{"formula": "(OH + H)/Si(100)-(2×1) at one pair per dimer with all OH along the same edge of the row", "case": "reaction O-H* + SiH2Cl2 → O-SiH2Cl* + HCl (first ligand exchange), 1.18 nm² cell", "xc": "r2SCAN+rVV10", "remark": "not checked against measurements", "energy change on reactant adsorption (adsorbed minus separated) [eV]": -0.48, "energy of the separated products relative to the separated reactants [eV]": -0.38, "ΔE_rxn from separated reactants to products still adsorbed on the surface [eV]": -0.64, "desorption energy E_des of the gaseous product [eV]": 0.26}
{"formula": "α-cristobalite SiO2(101) with a surface fluorine density of 4.9 nm⁻²", "case": "etch step (*O)SiF3 + HF(g) → *OH + SiF4(g) (HF breaking the last Si-O back bond; once the site has reacted with 2 HF), 1.63 nm² cell", "xc": "r2SCAN+rVV10", "remark": "not checked against measurements", "energy change on adsorption of the intact reactant (negative if bound) [eV]": -0.44, "energy of the separated products relative to the separated reactants [eV]": -0.08, "reaction energy ΔE at the most favourable site found (isolated reactants to isolated products) [eV]": -0.18, "E(adsorbed products) − E(separated reactants) [eV]": -0.50, "desorption energy of the gas-phase product [eV]": 0.42}
{"formula": "clean Si(001)-2×1 with its outermost two layers replaced by Ge", "case": "reaction Si2H6(g) → Si2H5* + H* (dissociative adsorption) at the two atoms of one dimer (bare Ge and bare Ge), 2.36 nm² cell", "xc": "rev-vdW-DF2//r2SCAN+rVV10", "remark": "not checked against measurements", "energy of adsorption before reaction, with negative values for bound states [eV]": -0.47, "reaction energy ΔE, separated reactants → product [eV]": -1.38}